Computed values

The reaction Cl* + H* → HCl(g) (recombinative desorption) at two bonded surface atoms (Si-Cl and C-H) on otherwise hydrogen-covered 4H-SiC(11-20) (slab model with a 1.07 nm² lateral cell) was studied in r²SCAN+rVV10 (remark: this method missed its lab check on barriers; no saddle was found), where its forward reaction barrier, E_a,fwd equals 4.06 eV.
the elementary step MoCl2* → MoCl* + Cl* on Cl-covered Mo(110) with 7.1 preadsorbed Cl atoms per nm² (slab area 1.12 × 10⁻¹⁴ cm² per cell) was studied in r²SCAN+rVV10//rev-vdW-DF2 (remark: the same calculation in rev-vdW-DF2 missed its lab check on clean surfaces' barriers; the layer rearranges into a higher form than its reference, and a lower one may exist; the saddle has no imaginary mode on a rigid slab), where its energy barrier for the surface reaction from the adsorbed initial state equals 0.53 eV and its reverse barrier height, E_b,rev, from products at infinite separation on the surface equals 0.70 eV.
penetration of atomic nitrogen into the silicon-terminated (111) surface of C54-phase TiSi2 (axes a < b < c, the most weakly bound atom of an adsorbed layer of 4.4 N atoms/nm² (3 per cell), with the others left on the surface, from its most stable site on the surface to that up to 2.15 Å deep) was studied in r²SCAN+rVV10 on rescaled rev-vdW-DF2 geometries (remark: not checked against measurements; the clean surface is partly reconstructed), where its overall electronic energy barrier (w/o ZPVE) equals 1.62 eV.
Within PBE0-D3(BJ) on r²SCAN+rVV10 geometries, the reaction Si-N + H2 → Si-H + H-N of one molecule with one Si-N bond in amorphous SiCN:H with a hydrogen content of 39 at.% (simulation cell Si36N22C28H54) (for one typical Si–N bond of length 1.77 Å, Si bound to 1 N and 3 C, departing N bound to 3 Si, Si–N–Si angles of 113° and 119° to this bond) (remark: not checked against measurements; the glass is a bond-switching model) is found to have an initial-state energy (molecule next to the bond) referenced to the free gas and the bare glass of -0.12 eV.
A La_{Zn} center in zinc oxide (ZnO) (N_defect = 1e20 cm^-3, charge state +1, free-carrier scattering omitted) was studied in r²SCAN + T-matrix and Boltzmann transport (remark: this method missed its lab check on dopants that give free carriers; the defect's scattering is probably a little low; the longest shear waves are probably too slow), where its average phonon-defect scattering rate at 0.5 THz due to force-constant changes only equals 0.20 ns⁻¹ and its average phonon-defect scattering rate at 1 THz due to force-constant changes only equals 3.1 ns⁻¹.
Within r²SCAN, an O atom (bonded to 2 In and 2 Zn at 1.98 to 2.21 Å) in amorphous phase of In-Ga-Zn-O with 2:1:3 cation stoichiometry (melt-quench model no. 1, without defects) (remark: such values missed their lab check; a learned potential made the glass) is found to have an oxygen-17 quadrupolar coupling C_Q of 2.18 MHz and a quadrupolar asymmetry parameter η_Q of 0.52.
a Ru adatom on Ir(110) was studied in transition-state theory on PBEsol (remark: the same calculation in r2SCAN+rVV10 missed its lab check on barriers; functionals disagree on its spin; the prefactor is assumed, and may be tenfold off), where its rate per path of the adatom exchange mechanism with a surface-layer atom at 25 °C equals 2.8e-07 s⁻¹, its rate per path of the adatom exchange mechanism with a surface-layer atom at 100 °C equals 0.0015 s⁻¹, its rate per path of the adatom exchange mechanism with a surface-layer atom at 250 °C equals 28 s⁻¹ and its rate per path of the adatom exchange mechanism with a surface-layer atom at 400 °C equals 6500 s⁻¹.
Within HSE, free-standing 2H-MoTe2 monolayer with Si at the Mo site (remark: a lower bound, as the guest's own compounds aren't counted; not checked against measurements) is found to have a formation energy of the neutral defect under Mo-rich conditions, with μ_Si referenced to diamond-structure Si of 3.09 eV and a formation energy of the neutral defect under Te-rich conditions, with μ_Si referenced to diamond-structure Si of 2.09 eV.
Within ωB97M-V//ωB97X-D3(BJ), gaseous Ni(MeCp)(OH)⁺ (cation of: hydroxo(methylcyclopentadienyl)nickel) (remark: spin-contaminated) is found to have a spin multiplicity of the ground state of 2.
the gas-phase dissociative ionization e⁻ + TMDSO → (CH3)2SiHOSi(CH3)2 + H⁺ + 2 e⁻ (parent molecule: 1,1,3,3-tetramethyldisiloxane) was studied in B2GP-PLYP-D3(BJ)//ωB97X-D3(BJ) (remark: not checked against measurements), where its thermochemical threshold at 0 K equals 17.50 eV.
the reaction Si2Cl6* → 2 SiCl3* on Si-terminated TaSi2(10-12) was studied in r²SCAN+rVV10//rev-vdW-DF2 (remark: the same calculation in rev-vdW-DF2 missed its lab check; a lower path, on which other bonds change too, may exist; DFT didn't follow the whole path), where its energy barrier for the surface reaction from the adsorbed initial state equals 0.92 eV and its E_a,app (from the gas-phase reactant) equals 0.37 eV.
Within r²SCAN+rVV10, polar orthorhombic (Pca21) ZrO2 with Al on 6.25% of the cation sites, Ge on 3.12% of the cation sites and compensating vacancies on 1.56% of the O sites (stress-free, one quasi-random Zr29Al2GeO63 cell) (remark: the polar phase is strongly distorted) is found to have a mean Z* of Al of 3.35 e, a mean Z* of Zr of 5.32 e, a mean Z* of Ge of 4.44 e and a mean Z* of O of -2.63 e.
the reactant complex of the gas-phase ligand exchange RhCl3 + BH3 → RhHCl2 + BH2Cl (singlet) was studied in r²SCAN-D4//ωB97X-D3(BJ) (remark: not checked against measurements; a ground state's spin is unsure), where its H_rel (298 K, separated reactants as zero) equals -119.9 kJ mol⁻¹.
gaseous Ge(OEt)3 (name: triethoxogermanium) was studied in r²SCAN-D4//ωB97X-D3(BJ) (remark: not checked against measurements), where its ionization energy without geometry relaxation equals 7.81 eV, its adiabatic IP equals 6.80 eV, its vertical electron affinity equals 1.45 eV, its EA_ad equals 2.48 eV and its E(neutral) − E(anion) at the anion's equilibrium geometry equals 3.15 eV.
Tricarbonyl(2,3-dimethylbutadiene)ruthenium adsorbed on a full inhibitor layer of acetic acid (bound by AcOH + NH2* → C2H3O2* + NH3; 4.3 per nm²), less one molecule per cell, on amorphous Si3N4 with 4.3 NH2 and 4.3 NH per nm² (1.16 nm² cell) was studied in HSE06-D3(BJ)//r²SCAN+rVV10 (remark: not checked against measurements; one patch of a glass that a learned potential made; the slab has a lower form), where its adsorption energy for molecular (undissociated) adsorption, negative if favorable equals -0.82 eV.
The reaction O-H* + HfCl4 → O-HfCl3* + HCl at a full inhibitor layer of trimethoxy(propyl)silane (bound by Si(nPr)(OMe)3 + H* → SiC5H13O2* + CH4O; 1.8 per nm²), less one molecule per cell, on TiN(111) + 1 ML O (next-layer N sites) + 1/3 ML H (on O) (1.62 nm² of surface per supercell) was studied in optB88-vdW//r²SCAN+rVV10 (remark: not checked against measurements), where its transition-state level, with the zero of energy at the separated reactants equals -1.02 eV, its activation barrier from the adsorbed state equals 0.58 eV, its transition-state destabilization by the inhibitor (positive if raised), inhibited minus uninhibited surface at their respective best sites equals 0.05 eV, its final-state energy with products adsorbed, relative to reactants at infinite separation equals -1.81 eV and its ΔE_rxn (separated reactants → separated products) equals -1.42 eV.
the aqueous half-reaction [Cu(OH)2(H2O)3] + H⁺ + e⁻ ⇌ [Cu(OH)(H2O)] + 3 H2O was studied in r²SCAN-D4/SMD//B3LYP-D4 with 12 explicit outer waters (remark: the method's mean absolute error on like measurements is 0.30 V), where its standard potential E° vs. SHE equals 0.33 V.
Within binary-encounter-Bethe (BEB) theory on Hartree-Fock orbitals with an ωB97M-V threshold, gaseous InCl2(NEtMe) (name: dichloro(ethylmethylamido)indium) (remark: not checked against measurements) is found to have a total electron-impact ionization cross section at 10 eV of 0.263 Å², a total electron-impact ionization cross section at 12 eV of 0.599 Å², a total electron-impact ionization cross section at 15 eV of 2.44 Å², a total electron-impact ionization cross section at 20 eV of 6.80 Å², a total electron-impact ionization cross section at 30 eV of 13.0 Å² and a total electron-impact ionization cross section at 50 eV of 18.4 Å².
Within r²SCAN + T-matrix and Boltzmann transport, a F_{O} center in m-HfO2 (3-fold O site, q = +1, no phonon-carrier scattering, isotropic average) (remark: this method missed its lab check on dopants that give free carriers; the defect's scattering is probably a little low; the host's anharmonic force constants fit less well than usual) is found to have a defect concentration n_d that lowers κ_L by 10% at 300 K of 2.9e+20 per cm³.
Within r²SCAN, nitrogen trapped by the nickel vacancy in Ni-Al compound NiAl in #221 (N adjacent to 1 Ni and 4 Al, including the cost of creating the Ni vacancy, relative to gas-phase N2 and pure nickel) (remark: not checked against measurements) is found to have a solution energy without ZPE correction of 1.58 eV and a ZPE-corrected solution energy of 1.60 eV.
Within ωB97M-V//ωB97X-D3(BJ), the gas-phase dissociative electron attachment e⁻ + SnMe2(OMe) → SnMe2 + OCH3⁻ (remark: not checked against measurements) is found to have a thermochemical threshold at 0 K of 0.74 eV.
*Rh(CH3)(PF3)2 + *H → *Rh(PF3)2 + *CH4 on the mixed Al/Rh-terminated RhAl(110) surface was studied in r²SCAN+rVV10//rev-vdW-DF2 (remark: the same calculation in rev-vdW-DF2 missed its lab check), where its activation energy relative to the separately adsorbed reactants equals 0.52 eV.
A free-standing 1 nm thick (110) film of CoAl in Pm-3m (5 atomic layers, 300 K, current along [001], by projection on atomic spheres) was studied in GGA-PBEsol, where its relative contribution of atomic layer 1 from the top (aluminum and cobalt) to the ballistic conductance equals 29.0 %, its relative contribution of atomic layer 2 from the top (aluminum and cobalt) to the ballistic conductance equals 14.7 % and its relative contribution of atomic layer 3 from the top (aluminum and cobalt) to the ballistic conductance equals 12.7 %.
C segregated to the Σ75 (3 -4 0)/(2 -11 10) asymmetric grain boundary (52.2°) in fcc Cu (putative ground state, 2.09 solutes/nm²) was studied in GGA-PBEsol (remark: not checked against measurements; may depend on the cell's size), where its mean E_seg per solute from the lowest-energy site in bulk Cu, negative if bound equals -1.28 eV.
Within RPBE ΔSCF on r²SCAN+rVV10 geometries, a C atom (bonded to H, O and C, and to Co of the surface) of intact adsorbed MeCHO on clean Co(0001) (coverage = 1.19/nm2) (remark: not checked against measurements) is found to have a core-level C 1s binding-energy shift (relative to C bonded to H, O and C in gaseous MeCHO, after adding the adsorbate-free surface's work function) of -4.25 eV.
An O atom (bonded to 2 In and 1 Ga; 3.41 Å from the defect) at an O vacancy (charge +2; the missing O was bonded to 1 In, 1 Ga and 1 Zn; nearest metals Ga at 2.1 Å, In at 2.4 Å, Zn at 2.4 Å, Zn at 2.8 Å and In at 3.2 Å) in InGaZnO4 (amorphous, low density, 5.24 g/cm³) was studied in HSE06 on r²SCAN geometries (remark: such values missed their lab check; a learned potential made the glass), where its oxygen-17 quadrupolar coupling C_Q equals 5.36 MHz.
Within scalar-relativistic CCSD(T), an isolated pair of neutral He and N atoms (lowest electronic state found, classical scattering by the repulsive part of the potential, by centre-of-mass energy) (remark: not checked against measurements) is found to have a MTCS at 100 eV of 0.573 Å², a MTCS at 300 eV of 0.255 Å², a MTCS at 1000 eV of 0.0760 Å² and a MTCS at 3000 eV of 0.0184 Å².
B on Si's site in zinc-blende SiGe in F-43m (an ordered alloy, in its lowest form at each charge) was studied in HSE (remark: the same atoms are lower as another defect; not checked against measurements), where its V_rel (q = -1, E_F = VBM) equals -17.6 Å³, its V_rel (q = -1, E_F = CBM) equals -14.8 Å³, its strain derivative of the defect formation energy, dE_f/dε, for biaxial tension in the (001) plane, q = -1, E_F at the VBM equals 121 meV/% and its dE^f/dε under [110] uniaxial tension, charge state -1, E_F = E_V equals 58 meV/%.
Within r²SCAN+rVV10, the reaction Mg (adatom) + Ga (top layer) → Mg (top layer) + Ga (adatom) (an adatom's exchange into the top layer) on GaN(10-10) clean surface (slab model with a 1.32 nm² lateral cell) is found to have a net Bader charge of the reacting Ga atom at the saddle point of 0.44 e and a net Bader charge of the reacting Mg atom at the saddle point of 1.61 e.
The reaction APTES → C9H22NO3Si* + H* (by C-H scission; APTES = (3-aminopropyl)triethoxysilane) on clean Ru(0001) (cell footprint 1.01 nm², gas pressure set to 10 Pa) was studied in transition-state theory on r²SCAN+rVV10 (remark: this method missed its lab check on sticking probabilities; crowded by its periodic images; with estimated vibrations), where its log10 of the net rate per site in s⁻¹ at 150 °C, ignoring competing reactions equals 4.2, its log10 of the net rate per site in s⁻¹ at 250 °C, ignoring competing reactions equals 4.2, its log10 of the net rate per site in s⁻¹ at 350 °C, ignoring competing reactions equals 4.2 and its log10 of the net rate per site in s⁻¹ at 450 °C, ignoring competing reactions equals 4.1.
Hf0.5Zr0.5O2 (polar orthorhombic, No. 29) doped with Y and Ta on 3.12% and 3.12% of the cation sites respectively (0 GPa, one Hf15Zr15YTaO64 quasirandom supercell, spatially uniform +P to −P switching, cross-plane oxygen motion through Pbcm) was studied in r²SCAN (remark: not checked against measurements), where its polarization switching barrier equals 160.6 meV per formula unit, its relative energy of the reversed state (initial state = 0, dopants not redistributed) equals 0.8 meV per formula unit and its spontaneous polarization P_s (half the switched charge along c) equals 68.8 μC/cm2.
A Cl atom (bonded to Si of the surface) of reacted ClF3 (split into Cl (on Si) and 3 × F (on Si)) on CoSi2(111) without adsorbates, its outer trilayer consisting of one Co plane between two Si planes (coverage = 0.91/nm2) was studied in r²SCAN ΔSCF on r²SCAN+rVV10 geometries (remark: its lab check passed, but had no case like this; other products may be lower), where its Fermi-referenced Cl 2p3/2 XPS binding energy calibrated to a single measured peak equals 198.58 eV.